Simulation summary

TlInAl2Br8 (P-1, No. 2); r2SCAN+rVV10 (remark: doubtful: it includes the strain energy of another functional's geometry); mixing energy relative to TlAlBr4 and InAlBr4 in the C2/m structure: 0.185 meV/atom